Relaxed structures from a DFT study of Si2H6 adsorbed on Si-terminated MnP-type RhSi(011) (axes b < a < c) precovered with 10.1 F per nm²

They can include metastable forms and reference structures, such as a clean host or a free molecule. Learned potentials proposed many of the starting structures, and made any amorphous part.

A slab (F16H6Rh48Si50), relaxed in rev-vdW-DF2 with the first 48 atoms held:
120
Lattice="13.2151 0 0 -5.5688 11.9845 0 0 0 25" pbc="T T F"
Si 12.645 1.027 6
Si 5.431 1.414 6
Si 7.949 4.023 6
Si 0.735 4.41 6
Si 3.253 7.019 6
Si 9.255 7.406 6
Si -1.443 10.016 6
Si 4.559 10.403 6
Rh 10.353 0.718 6.726
Rh 1.421 2.201 6.726
Rh 5.657 3.714 6.726
Rh 9.94 5.197 6.726
Rh 0.961 6.71 6.726
Rh 5.244 8.194 6.726
Rh -3.735 9.707 6.726
Rh 0.548 11.19 6.726
Rh 3.475 0.243 6.992
Rh 7.711 1.756 6.992
Rh -1.221 3.239 6.992
Rh 3.015 4.752 6.992
Rh 7.298 6.235 6.992
Rh -1.681 7.748 6.992
Rh 2.602 9.231 6.992
Rh 6.838 10.744 6.992
Si 3.701 2.543 7.718
Si 9.702 2.93 7.718
Si -0.995 5.539 7.718
Si 5.006 5.926 7.718
Si 7.524 8.535 7.718
Si 0.31 8.922 7.718
Si 2.828 11.531 7.718
Si -4.386 11.918 7.718
Si 0.161 2.173 8.795
Si 6.162 2.559 8.795
Si 8.68 5.169 8.795
Si 1.466 5.556 8.795
Si 3.984 8.165 8.795
Si -3.23 8.552 8.795
Si -0.712 11.161 8.795
Si 5.289 11.548 8.795
Rh 6.848 0.35 9.521
Rh 11.084 1.863 9.521
Rh 2.152 3.346 9.521
Rh 6.388 4.859 9.521
Rh -2.544 6.343 9.521
Rh 1.692 7.856 9.521
Rh 5.975 9.339 9.521
Rh -3.004 10.852 9.521
Rh 4.225 1.381 9.73
Rh -0.482 4.366 9.742
Rh 8.048 7.376 9.713
Rh -0.956 8.901 9.746
Rh 8.45 2.945 9.765
Rh 3.752 5.937 9.801
Rh 3.344 10.368 9.753
Rh 7.593 11.942 9.829
Si 9.125 0.719 10.469
Si 1.985 1.1 10.515
Si 4.413 3.711 10.48
Si 10.456 4.099 10.51
Si -0.262 6.69 10.484
Si 5.748 7.099 10.491
Si 8.243 9.698 10.52
Si 1.07 10.058 10.532
Si 5.531 0.462 11.623
Si 11.689 0.762 11.643
Si 0.872 3.433 11.629
Si 6.895 3.728 11.649
Si 9.414 6.372 11.629
Si 4.74 9.48 11.611
Si -2.408 9.736 11.619
Si 2.26 6.717 11.662
Rh 11.784 3.065 12.143
Rh 7.073 6.128 12.143
Rh 7.635 1.467 12.186
Rh -1.768 7.49 12.238
Rh 2.413 8.982 12.249
Rh 6.739 10.471 12.22
Rh -2.347 11.977 12.216
Rh 2.941 4.489 12.285
Rh 0.709 1.201 12.397
Rh 4.99 2.689 12.43
Rh 9.084 4.052 12.405
Rh 4.195 11.77 12.441
Rh 0.326 5.715 12.463
Rh 8.816 8.608 12.464
Rh -0.146 10.169 12.482
Rh 4.559 7.221 12.59
Si 5.189 4.969 13.287
Si 0.404 7.981 13.302
Si 9.489 1.876 13.707
Si 6.735 8.058 13.66
Si -3.695 10.604 13.71
Si 1.373 11.659 13.664
H 3.468 8.245 13.782
F 11.03 2.389 14.19
Si -2.138 6.317 14.248
Si 2.605 3.298 14.275
F 9.84 5.202 14.309
F 6.139 9.472 14.344
F 1.28 2.298 14.377
F 2.638 10.912 14.427
F -4.915 11.401 14.468
F 3.747 2.18 14.623
F -0.937 5.317 14.724
F 6.119 0.202 14.942
F 5.465 4.771 14.867
F 0.493 7.967 14.922
F 7.275 7.409 15.041
F -2.817 10.12 14.968
F 8.903 1.773 15.203
H 2.589 6.528 15.318
Si 3.553 7.652 15.344
F -2.459 7.204 15.529
F 2.45 4.129 15.629
H 4.922 7.148 15.626
H 4.119 10.459 16.714
H 1.708 9.882 16.782
Si 3.102 9.385 16.868
H 3.317 8.666 18.162

A slab (F16H6Rh48Si50), relaxed in rev-vdW-DF2 with the first 48 atoms held:
120
Lattice="13.2151 0 0 -5.5688 11.9845 0 0 0 25" pbc="T T F"
Si 12.645 1.027 6
Si 5.431 1.414 6
Si 7.949 4.023 6
Si 0.735 4.41 6
Si 3.253 7.019 6
Si 9.255 7.406 6
Si -1.443 10.016 6
Si 4.559 10.403 6
Rh 10.353 0.718 6.726
Rh 1.421 2.201 6.726
Rh 5.657 3.714 6.726
Rh 9.94 5.197 6.726
Rh 0.961 6.71 6.726
Rh 5.244 8.194 6.726
Rh -3.735 9.707 6.726
Rh 0.548 11.19 6.726
Rh 3.475 0.243 6.992
Rh 7.711 1.756 6.992
Rh -1.221 3.239 6.992
Rh 3.015 4.752 6.992
Rh 7.298 6.235 6.992
Rh -1.681 7.748 6.992
Rh 2.602 9.231 6.992
Rh 6.838 10.744 6.992
Si 3.701 2.543 7.718
Si 9.702 2.93 7.718
Si -0.995 5.539 7.718
Si 5.006 5.926 7.718
Si 7.524 8.535 7.718
Si 0.31 8.922 7.718
Si 2.828 11.531 7.718
Si -4.386 11.918 7.718
Si 0.161 2.173 8.795
Si 6.162 2.559 8.795
Si 8.68 5.169 8.795
Si 1.466 5.556 8.795
Si 3.984 8.165 8.795
Si -3.23 8.552 8.795
Si -0.712 11.161 8.795
Si 5.289 11.548 8.795
Rh 6.848 0.35 9.521
Rh 11.084 1.863 9.521
Rh 2.152 3.346 9.521
Rh 6.388 4.859 9.521
Rh -2.544 6.343 9.521
Rh 1.692 7.856 9.521
Rh 5.975 9.339 9.521
Rh -3.004 10.852 9.521
Rh 4.211 1.382 9.725
Rh -0.482 4.378 9.75
Rh 8.068 7.41 9.749
Rh -0.956 8.913 9.731
Rh 8.454 2.927 9.768
Rh 3.73 5.902 9.758
Rh 3.357 10.384 9.8
Rh 7.582 11.938 9.83
Si 5.754 7.073 10.435
Si 9.138 0.711 10.499
Si 1.96 1.113 10.491
Si 4.417 3.703 10.545
Si 10.467 4.083 10.524
Si -0.278 6.715 10.459
Si 1.071 10.075 10.531
Si 8.226 9.726 10.557
Si 5.502 0.531 11.595
Si 11.681 0.789 11.631
Si 0.895 3.399 11.621
Si 6.897 3.667 11.568
Si 9.431 6.332 11.638
Si 4.713 9.373 11.611
Si -2.404 9.729 11.606
Si 2.311 6.738 11.672
Rh 3.271 0.03 12.134
Rh 7.106 6.065 12.129
Rh 7.624 1.434 12.188
Rh 2.857 4.445 12.205
Rh -1.736 7.474 12.22
Rh -1.401 3.231 12.252
Rh 2.414 9.024 12.304
Rh 6.676 10.37 12.305
Rh 0.684 1.202 12.389
Rh 9.059 4.011 12.39
Rh 0.328 5.654 12.398
Rh 4.599 7.184 12.417
Rh 8.865 8.564 12.474
Rh -0.157 10.177 12.464
Rh 4.223 11.738 12.542
Rh 5.021 2.812 12.578
Si 0.391 7.946 13.281
Si 6.66 8.081 13.314
Si -1.779 5.386 13.608
Si 9.411 1.885 13.732
Si 5.874 4.788 13.732
Si 1.149 11.797 13.732
H 5.468 10.947 13.812
H 2.927 8.728 13.977
F 10.983 2.288 14.22
F 1.476 2.187 14.35
Si 2.567 3.458 14.303
F 9.938 5.047 14.284
Si -3.963 10.02 14.256
F -2.586 10.935 14.298
F -5.003 11.264 14.481
F 4.748 5.536 14.653
F 5.669 0.459 14.781
F 2.214 11.183 14.803
F 6.847 4.221 14.886
F 0.536 7.852 14.887
F 6.597 8.101 14.938
F 3.83 2.683 14.975
F -0.978 5.319 15.01
F 8.789 1.935 15.215
Si 3.546 8.891 15.438
Si 5.075 10.689 15.382
F 2.012 4.399 15.468
H 4.145 7.564 15.712
F -3.919 9.274 15.665
H 4.511 11.952 15.916
H 6.378 10.403 16.026
H 2.381 9.152 16.315

A slab (F16H6Rh48Si50), relaxed in rev-vdW-DF2 with the first 48 atoms held:
120
Lattice="13.2151 0 0 -5.5688 11.9845 0 0 0 25" pbc="T T F"
Si 12.645 1.027 6
Si 5.431 1.414 6
Si 7.949 4.023 6
Si 0.735 4.41 6
Si 3.253 7.019 6
Si 9.255 7.406 6
Si -1.443 10.016 6
Si 4.559 10.403 6
Rh 10.353 0.718 6.726
Rh 1.421 2.201 6.726
Rh 5.657 3.714 6.726
Rh 9.94 5.197 6.726
Rh 0.961 6.71 6.726
Rh 5.244 8.194 6.726
Rh -3.735 9.707 6.726
Rh 0.548 11.19 6.726
Rh 3.475 0.243 6.992
Rh 7.711 1.756 6.992
Rh -1.221 3.239 6.992
Rh 3.015 4.752 6.992
Rh 7.298 6.235 6.992
Rh -1.681 7.748 6.992
Rh 2.602 9.231 6.992
Rh 6.838 10.744 6.992
Si 3.701 2.543 7.718
Si 9.702 2.93 7.718
Si -0.995 5.539 7.718
Si 5.006 5.926 7.718
Si 7.524 8.535 7.718
Si 0.31 8.922 7.718
Si 2.828 11.531 7.718
Si -4.386 11.918 7.718
Si 0.161 2.173 8.795
Si 6.162 2.559 8.795
Si 8.68 5.169 8.795
Si 1.466 5.556 8.795
Si 3.984 8.165 8.795
Si -3.23 8.552 8.795
Si -0.712 11.161 8.795
Si 5.289 11.548 8.795
Rh 6.848 0.35 9.521
Rh 11.084 1.863 9.521
Rh 2.152 3.346 9.521
Rh 6.388 4.859 9.521
Rh -2.544 6.343 9.521
Rh 1.692 7.856 9.521
Rh 5.975 9.339 9.521
Rh -3.004 10.852 9.521
Rh 4.213 1.392 9.723
Rh -0.492 4.361 9.738
Rh 8.058 7.375 9.719
Rh -0.958 8.904 9.746
Rh 8.447 2.921 9.763
Rh 3.753 5.931 9.83
Rh 3.339 10.354 9.772
Rh 7.587 11.935 9.796
Si 5.789 7.079 10.438
Si 9.127 0.702 10.467
Si 1.957 1.101 10.511
Si 10.448 4.098 10.511
Si -0.265 6.686 10.482
Si 8.256 9.694 10.505
Si 1.056 10.087 10.502
Si 4.441 3.7 10.565
Si 5.493 0.599 11.617
Si 11.68 0.749 11.649
Si 0.817 3.418 11.625
Si 6.922 3.684 11.559
Si 9.406 6.342 11.638
Si -2.377 9.775 11.625
Si 2.24 6.633 11.659
Si 4.75 9.423 11.663
Rh 3.217 0.04 12.21
Rh 7.639 1.449 12.211
Rh 11.763 3.048 12.151
Rh 2.826 4.38 12.205
Rh 7.095 6.086 12.184
Rh -1.786 7.501 12.208
Rh 6.778 10.429 12.23
Rh 2.376 8.947 12.281
Rh 0.696 1.183 12.419
Rh 9.087 4.035 12.399
Rh 4.192 11.711 12.434
Rh 0.285 5.739 12.487
Rh 4.527 7.133 12.461
Rh 8.88 8.62 12.454
Rh -0.132 10.26 12.461
Rh 5.062 2.841 12.63
Si 0.308 8.035 13.288
Si 6.678 8.197 13.273
Si 9.493 1.769 13.742
Si -3.754 10.67 13.689
H 2.642 9.425 13.821
Si 1.156 11.858 13.793
Si 6.133 4.688 13.866
F 11.018 2.378 14.175
H 4.625 7.135 14.161
Si 2.548 3.447 14.322
F 9.926 5.166 14.313
Si -2.167 6.384 14.258
F 1.348 2.304 14.431
Si 3.22 7.916 14.46
F -5.01 11.383 14.484
F 3.795 2.536 14.847
F 7.28 4.03 14.801
F -0.905 5.519 14.824
F 2.208 11.178 14.831
F 5.708 0.541 14.851
H 2.265 6.865 14.889
F 0.248 8.194 14.903
F 6.573 8.333 14.886
F -2.852 10.209 14.941
F 5.114 5.176 15.026
F 8.966 1.669 15.254
F -2.64 7.294 15.475
F 2.195 4.404 15.551
H 4.769 10.336 15.837
Si 3.977 9.173 16.323
H 4.802 8.241 17.14
H 2.761 9.604 17.064

A slab (F16H6Rh48Si50), relaxed in rev-vdW-DF2 with the first 48 atoms held:
120
Lattice="13.2151 0 0 -5.5688 11.9845 0 0 0 25" pbc="T T F"
Si 12.645 1.027 6
Si 5.431 1.414 6
Si 7.949 4.023 6
Si 0.735 4.41 6
Si 3.253 7.019 6
Si 9.255 7.406 6
Si -1.443 10.016 6
Si 4.559 10.403 6
Rh 10.353 0.718 6.726
Rh 1.421 2.201 6.726
Rh 5.657 3.714 6.726
Rh 9.94 5.197 6.726
Rh 0.961 6.71 6.726
Rh 5.244 8.194 6.726
Rh -3.735 9.707 6.726
Rh 0.548 11.19 6.726
Rh 3.475 0.243 6.992
Rh 7.711 1.756 6.992
Rh -1.221 3.239 6.992
Rh 3.015 4.752 6.992
Rh 7.298 6.235 6.992
Rh -1.681 7.748 6.992
Rh 2.602 9.231 6.992
Rh 6.838 10.744 6.992
Si 3.701 2.543 7.718
Si 9.702 2.93 7.718
Si -0.995 5.539 7.718
Si 5.006 5.926 7.718
Si 7.524 8.535 7.718
Si 0.31 8.922 7.718
Si 2.828 11.531 7.718
Si -4.386 11.918 7.718
Si 0.161 2.173 8.795
Si 6.162 2.559 8.795
Si 8.68 5.169 8.795
Si 1.466 5.556 8.795
Si 3.984 8.165 8.795
Si -3.23 8.552 8.795
Si -0.712 11.161 8.795
Si 5.289 11.548 8.795
Rh 6.848 0.35 9.521
Rh 11.084 1.863 9.521
Rh 2.152 3.346 9.521
Rh 6.388 4.859 9.521
Rh -2.544 6.343 9.521
Rh 1.692 7.856 9.521
Rh 5.975 9.339 9.521
Rh -3.004 10.852 9.521
Rh 4.217 1.384 9.721
Rh -0.488 4.368 9.746
Rh 8.053 7.383 9.717
Rh -0.953 8.905 9.747
Rh 8.454 2.929 9.765
Rh 3.731 5.902 9.767
Rh 3.351 10.381 9.797
Rh 7.588 11.922 9.829
Si 5.75 7.075 10.443
Si 9.135 0.708 10.492
Si 1.965 1.105 10.506
Si 4.427 3.704 10.539
Si 10.458 4.1 10.514
Si -0.259 6.693 10.487
Si 1.06 10.076 10.546
Si 8.241 9.694 10.558
Si 5.504 0.546 11.603
Si 11.696 0.768 11.617
Si 0.839 3.417 11.625
Si 6.916 3.688 11.574
Si 9.434 6.381 11.637
Si 4.72 9.381 11.61
Si -2.385 9.765 11.611
Si 2.279 6.699 11.675
Rh 7.114 6.083 12.133
Rh 3.231 0.031 12.199
Rh 7.634 1.456 12.189
Rh 11.772 3.051 12.16
Rh 2.829 4.417 12.195
Rh -1.755 7.518 12.243
Rh 2.406 9 12.287
Rh 6.68 10.389 12.331
Rh 0.706 1.189 12.414
Rh 9.09 4.055 12.398
Rh 4.599 7.196 12.426
Rh 0.324 5.743 12.472
Rh 8.874 8.629 12.499
Rh -0.148 10.22 12.505
Rh 4.225 11.757 12.538
Rh 5.029 2.821 12.576
Si 0.396 8.008 13.315
Si 6.676 8.103 13.323
Si 9.457 1.924 13.717
Si 5.896 4.785 13.737
Si -3.655 10.652 13.715
H 5.555 11.007 13.764
Si 1.156 11.845 13.757
H 2.93 8.799 13.968
F 11.027 2.354 14.208
Si 2.519 3.511 14.322
F 9.851 5.227 14.324
Si -2.134 6.343 14.254
F 1.375 2.303 14.407
F -4.847 11.457 14.518
F 4.756 5.522 14.649
F -0.933 5.349 14.733
F 5.724 0.53 14.833
F 2.255 11.216 14.787
F 6.868 4.225 14.895
F 0.534 7.931 14.926
F 6.675 8.071 14.948
F 3.773 2.7 14.963
F -2.761 10.156 14.96
F 8.842 1.958 15.204
Si 5.188 10.695 15.335
Si 3.62 8.925 15.399
F 2.036 4.501 15.479
F -2.465 7.241 15.528
H 4.2 7.583 15.643
H 4.638 11.964 15.873
H 6.496 10.393 15.962
H 2.49 9.203 16.32

A slab (F16H6Rh48Si50), relaxed in rev-vdW-DF2 with the first 48 atoms held:
120
Lattice="13.2151 0 0 -5.5688 11.9845 0 0 0 25" pbc="T T F"
Si 12.645 1.027 6
Si 5.431 1.414 6
Si 7.949 4.023 6
Si 0.735 4.41 6
Si 3.253 7.019 6
Si 9.255 7.406 6
Si -1.443 10.016 6
Si 4.559 10.403 6
Rh 10.353 0.718 6.726
Rh 1.421 2.201 6.726
Rh 5.657 3.714 6.726
Rh 9.94 5.197 6.726
Rh 0.961 6.71 6.726
Rh 5.244 8.194 6.726
Rh -3.735 9.707 6.726
Rh 0.548 11.19 6.726
Rh 3.475 0.243 6.992
Rh 7.711 1.756 6.992
Rh -1.221 3.239 6.992
Rh 3.015 4.752 6.992
Rh 7.298 6.235 6.992
Rh -1.681 7.748 6.992
Rh 2.602 9.231 6.992
Rh 6.838 10.744 6.992
Si 3.701 2.543 7.718
Si 9.702 2.93 7.718
Si -0.995 5.539 7.718
Si 5.006 5.926 7.718
Si 7.524 8.535 7.718
Si 0.31 8.922 7.718
Si 2.828 11.531 7.718
Si -4.386 11.918 7.718
Si 0.161 2.173 8.795
Si 6.162 2.559 8.795
Si 8.68 5.169 8.795
Si 1.466 5.556 8.795
Si 3.984 8.165 8.795
Si -3.23 8.552 8.795
Si -0.712 11.161 8.795
Si 5.289 11.548 8.795
Rh 6.848 0.35 9.521
Rh 11.084 1.863 9.521
Rh 2.152 3.346 9.521
Rh 6.388 4.859 9.521
Rh -2.544 6.343 9.521
Rh 1.692 7.856 9.521
Rh 5.975 9.339 9.521
Rh -3.004 10.852 9.521
Rh 4.214 1.391 9.725
Rh -0.492 4.36 9.739
Rh 8.056 7.375 9.721
Rh -0.96 8.903 9.745
Rh 8.446 2.919 9.765
Rh 3.76 5.942 9.848
Rh 3.338 10.357 9.766
Rh 7.589 11.936 9.797
Si 9.128 0.704 10.477
Si 1.962 1.097 10.512
Si 10.449 4.094 10.514
Si -0.266 6.688 10.467
Si 5.789 7.08 10.454
Si 8.258 9.694 10.504
Si 1.045 10.098 10.5
Si 4.438 3.702 10.56
Si 5.491 0.573 11.619
Si 11.68 0.739 11.649
Si 0.823 3.396 11.619
Si 6.915 3.681 11.565
Si 9.399 6.333 11.635
Si 4.753 9.444 11.631
Si -2.376 9.767 11.621
Si 2.236 6.643 11.678
Rh 3.217 0.027 12.212
Rh 7.63 1.445 12.216
Rh 11.763 3.04 12.152
Rh 2.826 4.381 12.201
Rh 7.081 6.088 12.187
Rh -1.787 7.487 12.209
Rh 6.785 10.416 12.234
Rh 2.346 8.963 12.263
Rh 0.695 1.171 12.42
Rh 9.079 4.031 12.398
Rh 0.278 5.696 12.449
Rh 8.888 8.611 12.449
Rh 4.191 11.707 12.444
Rh 4.51 7.191 12.486
Rh -0.142 10.233 12.479
Rh 5.05 2.832 12.617
Si 0.315 7.968 13.256
Si 6.71 8.179 13.302
Si 9.482 1.788 13.741
Si -3.73 10.649 13.698
Si 6.053 4.71 13.848
Si 1.146 11.867 13.803
H 2.142 9.223 13.862
F 11.013 2.375 14.179
Si -2.165 6.346 14.248
H 4.45 7.218 14.2
Si 2.542 3.445 14.314
F 9.858 5.2 14.332
F 1.364 2.272 14.409
Si 3.647 8.639 14.394
H 4.583 9.803 14.502
F -4.983 11.369 14.488
F -0.936 5.393 14.743
F 7.172 4.062 14.821
F 2.192 11.177 14.844
F 5.69 0.542 14.858
F 3.789 2.57 14.889
F 0.403 7.956 14.878
F 6.639 8.257 14.92
F -2.836 10.172 14.95
F 5.015 5.246 14.974
F 8.947 1.698 15.251
F 2.125 4.41 15.517
F -2.519 7.259 15.503
H 2.25 6.736 16.549
Si 2.9 8.068 16.57
H 2.008 9.155 17.053
H 4.181 8.043 17.334

A slab (F16H6Rh48Si50), relaxed in rev-vdW-DF2 with the first 48 atoms held:
120
Lattice="13.2151 0 0 -5.5688 11.9845 0 0 0 25" pbc="T T F"
Si 12.645 1.027 6
Si 5.431 1.414 6
Si 7.949 4.023 6
Si 0.735 4.41 6
Si 3.253 7.019 6
Si 9.255 7.406 6
Si -1.443 10.016 6
Si 4.559 10.403 6
Rh 10.353 0.718 6.726
Rh 1.421 2.201 6.726
Rh 5.657 3.714 6.726
Rh 9.94 5.197 6.726
Rh 0.961 6.71 6.726
Rh 5.244 8.194 6.726
Rh -3.735 9.707 6.726
Rh 0.548 11.19 6.726
Rh 3.475 0.243 6.992
Rh 7.711 1.756 6.992
Rh -1.221 3.239 6.992
Rh 3.015 4.752 6.992
Rh 7.298 6.235 6.992
Rh -1.681 7.748 6.992
Rh 2.602 9.231 6.992
Rh 6.838 10.744 6.992
Si 3.701 2.543 7.718
Si 9.702 2.93 7.718
Si -0.995 5.539 7.718
Si 5.006 5.926 7.718
Si 7.524 8.535 7.718
Si 0.31 8.922 7.718
Si 2.828 11.531 7.718
Si -4.386 11.918 7.718
Si 0.161 2.173 8.795
Si 6.162 2.559 8.795
Si 8.68 5.169 8.795
Si 1.466 5.556 8.795
Si 3.984 8.165 8.795
Si -3.23 8.552 8.795
Si -0.712 11.161 8.795
Si 5.289 11.548 8.795
Rh 6.848 0.35 9.521
Rh 11.084 1.863 9.521
Rh 2.152 3.346 9.521
Rh 6.388 4.859 9.521
Rh -2.544 6.343 9.521
Rh 1.692 7.856 9.521
Rh 5.975 9.339 9.521
Rh -3.004 10.852 9.521
Rh 4.215 1.372 9.735
Rh 8.46 2.971 9.738
Rh -0.468 4.369 9.721
Rh 3.711 5.882 9.722
Rh 8.071 7.391 9.695
Rh 7.554 11.889 9.715
Rh -0.965 8.889 9.757
Rh 3.361 10.406 9.793
Si 9.096 0.74 10.429
Si 10.474 4.126 10.432
Si 5.77 7.041 10.42
Si 1.92 1.084 10.5
Si 4.498 3.733 10.519
Si -0.238 6.689 10.469
Si 8.233 9.71 10.46
Si 1.066 10.056 10.498
Si 5.558 0.335 11.621
Si 11.663 0.698 11.582
Si 2.236 6.668 11.619
Si 4.649 9.231 11.598
Si -2.439 9.581 11.63
Si 0.894 3.332 11.684
Rh -2.107 7.2 11.999
Rh 7.636 1.572 12.129
Rh 7.226 6.045 12.145
Rh 11.761 3.047 12.163
Rh 2.923 4.393 12.237
Rh 2.336 9.023 12.217
Rh 6.608 10.379 12.155
Rh -2.305 11.934 12.241
Rh 0.664 1.07 12.449
Rh 4.991 2.492 12.366
Rh 0.269 5.663 12.426
Rh 4.564 7.03 12.356
Rh 8.731 8.603 12.418
Rh 9.35 4.316 12.471
Rh -0.118 10.177 12.454
Rh 4.025 11.495 12.568
Si 6.889 3.835 12.946
Si 9.77 1.952 12.962
Si 2.727 2.145 13.234
Si 9.218 6.496 13.318
Si 6.488 8.124 13.265
H 5.305 10.518 13.369
Si 0.784 7.723 13.563
Si 1.895 10.896 13.761
H -5.458 11.873 13.805
Si 11.162 4.249 14.023
F -0.741 8.219 14.018
F 6.984 0.411 14.305
Si -2.525 11.045 14.417
Si 3.314 4.908 14.493
F -3.354 9.63 14.499
H 9.878 1.817 14.635
F 7.041 3.723 14.563
F -1.115 5.46 14.562
F 3.875 6.438 14.633
Si 10.298 0.231 14.716
F 2.602 2.262 14.841
F 9.341 6.64 14.922
F 6.352 8.291 14.866
F 1.396 7.475 15.017
Si 12.626 0.352 15.14
F -1.119 10.726 15.136
F 2.063 10.22 15.215
F 4.441 4.116 15.297
F 1.996 4.867 15.393
F 10.756 3.643 15.457
F -3.326 11.845 15.557
H -0.133 1.653 15.697
H 3.868 11.962 15.907
H 7.341 11.191 16.049

A slab (F16Rh48Si48), relaxed in rev-vdW-DF2 with the first 48 atoms held:
112
Lattice="13.2151 0 0 -5.5688 11.9845 0 0 0 25" pbc="T T F"
Si 12.645 1.027 6
Si 5.431 1.414 6
Si 7.949 4.023 6
Si 0.735 4.41 6
Si 3.253 7.019 6
Si 9.255 7.406 6
Si -1.443 10.016 6
Si 4.559 10.403 6
Rh 10.353 0.718 6.726
Rh 1.421 2.201 6.726
Rh 5.657 3.714 6.726
Rh 9.94 5.197 6.726
Rh 0.961 6.71 6.726
Rh 5.244 8.194 6.726
Rh -3.735 9.707 6.726
Rh 0.548 11.19 6.726
Rh 3.475 0.243 6.992
Rh 7.711 1.756 6.992
Rh -1.221 3.239 6.992
Rh 3.015 4.752 6.992
Rh 7.298 6.235 6.992
Rh -1.681 7.748 6.992
Rh 2.602 9.231 6.992
Rh 6.838 10.744 6.992
Si 3.701 2.543 7.718
Si 9.702 2.93 7.718
Si -0.995 5.539 7.718
Si 5.006 5.926 7.718
Si 7.524 8.535 7.718
Si 0.31 8.922 7.718
Si 2.828 11.531 7.718
Si -4.386 11.918 7.718
Si 0.161 2.173 8.795
Si 6.162 2.559 8.795
Si 8.68 5.169 8.795
Si 1.466 5.556 8.795
Si 3.984 8.165 8.795
Si -3.23 8.552 8.795
Si -0.712 11.161 8.795
Si 5.289 11.548 8.795
Rh 6.848 0.35 9.521
Rh 11.084 1.863 9.521
Rh 2.152 3.346 9.521
Rh 6.388 4.859 9.521
Rh -2.544 6.343 9.521
Rh 1.692 7.856 9.521
Rh 5.975 9.339 9.521
Rh -3.004 10.852 9.521
Rh 4.227 1.389 9.736
Rh -0.485 4.372 9.747
Rh 8.053 7.374 9.711
Rh -0.964 8.9 9.741
Rh 3.358 10.373 9.736
Rh 8.453 2.934 9.765
Rh 3.729 5.899 9.761
Rh 7.591 11.938 9.794
Si 9.127 0.704 10.477
Si 1.968 1.105 10.507
Si 4.433 3.708 10.547
Si 10.453 4.103 10.513
Si -0.258 6.694 10.498
Si 5.75 7.078 10.45
Si 8.248 9.687 10.513
Si 1.063 10.079 10.493
Si 11.678 0.752 11.643
Si 0.842 3.418 11.627
Si 6.921 3.719 11.591
Si -2.408 9.747 11.628
Si 5.507 0.558 11.672
Si 9.445 6.368 11.651
Si 2.277 6.724 11.7
Si 4.725 9.415 11.7
Rh 11.773 3.05 12.144
Rh 3.213 0.015 12.204
Rh 7.652 1.456 12.199
Rh 2.831 4.423 12.197
Rh 7.113 6.13 12.172
Rh 2.376 9.034 12.172
Rh 6.764 10.432 12.225
Rh -1.741 7.513 12.255
Rh 0.697 1.178 12.405
Rh 9.095 4.046 12.406
Rh 4.574 7.181 12.404
Rh 0.326 5.737 12.484
Rh 8.843 8.607 12.476
Rh -0.145 10.195 12.453
Rh 4.196 11.735 12.455
Rh 5.039 2.856 12.595
Si 0.465 8.018 13.316
Si 6.593 8.217 13.321
Si 9.497 1.821 13.739
Si -3.758 10.646 13.691
Si 1.393 11.617 13.681
Si 5.869 4.852 13.761
F 11.025 2.39 14.193
Si 2.552 3.447 14.301
F 9.895 5.205 14.326
Si -2.096 6.326 14.263
F 1.394 2.251 14.378
F -5.021 11.389 14.446
F 2.595 10.805 14.455
F -0.886 5.334 14.727
F 4.742 5.571 14.691
F 3.819 2.57 14.845
F 6.13 0.22 14.923
F 6.859 4.26 14.887
F 0.65 7.962 14.913
F 6.431 8.367 14.915
F -2.876 10.197 14.957
F 8.925 1.706 15.231
F 2.131 4.383 15.517
F -2.42 7.225 15.533
